GGA-PBE run on alpha-Sn (Fd-3m), (110) surface, 9.4 Å film, hydrogen-capped finished: nucleus-to-nucleus film thickness excluding hydrogen atoms = 6.917 Å, minimum pair distance r_min (H atoms omitted) = 2.847 Å
GGA-PBE run on SnSi3 (R3m), (11-20) surface, 12.2 Å film, hydrogen-capped finished: nucleus-to-nucleus film thickness excluding hydrogen atoms = 10.53 Å, minimum pair distance r_min (H atoms omitted) = 2.364 Å
GGA-PBEsol run on SnGe (F-43m), (110) surface, 8.6 Å film, hydrogen-capped finished: nucleus-to-nucleus film thickness excluding hydrogen atoms = 6.400 Å, minimum pair distance r_min (H atoms omitted) = 2.622 Å
GGA-PBEsol run on 2H-Ge (11-20), 8.0 Å thick hydrogen-passivated film finished: nucleus-to-nucleus film thickness excluding hydrogen atoms = 5.922 Å, minimum pair distance r_min (H atoms omitted) = 2.437 Å